| formula | symmetry | system | functional | d_min(F–Hf), q = -1 [angstrom] |
|---|---|---|---|---|
| monoclinic hafnia | P2₁/c | interstitial fluorine atom | DD-RSH-CAM | 2.11 |